HSE gives Br2 Cs1 Lu1 Se1 (Pnma) a theoretical minimum direct energy gap of 3.87 eV.